First-principles data

Compound	Space group	Functional	Remark	Lowest optical phonon frequency at Γ (imaginary shown as negative) [cm-1]
Al2Cd	Immm	RPBE	doubtful: it relaxed to a cell whose proportions differ from the given one's by over 8%	76.82
Ta4ZrC5	Immm	PET-OMAD-S (machine-learned potential)	-	85.23
AlScY2O6	R-3	PBEsol	-	118.3
W3Ta	R-3m	PET-OMAD-S (machine-learned potential)	-	134.7
Sn2TaS5Se	Cm	PBE+D3(BJ)	-	50.92
Cd2Zn3S3Se2	R3m	PET-OMat-S (machine-learned potential)	-	32.24
AlGaInAs3	Imm2	PBEsol	-	56.11
MoTiN	I41md	MACE-MPA-0 (machine-learned potential)	-	125.7
NiFeMn2	P4/mmm	MEAM (force field)	-	179.3
TaNbP2	P-6m2	MACE-MPA-0 (machine-learned potential)	-	109.3
Sn3Te2	P21/m	MACE-MPA-0 (machine-learned potential)	-	13.89
PdNiSi2	P4mm	PBEsol	-	152.9